1. rhombohedral LiNiOS (R3m, no. 160): DFT (PBEsol) volume per atom 11 Å3/atom
2. cubic BaO3Sn: DFT (PBEsol) highest zone-center phonon frequency of the computed cell 743.2 1/cm
3. Mo4Se5S3 (Cm), sheet, 1 layer: DFT-LDA calculated VBM–CBM gap 1.5 eV
4. hexagonal Se4TaV (P-6m2, no. 187): DFT (PBE) D(E) averaged from about 0.4 eV below to about 0.4 eV above E_F 0.516 states/eV per atom, spin polarization around the Fermi energy -12.34 %, maximum spin magnetic moment on a single atom 1.018 μB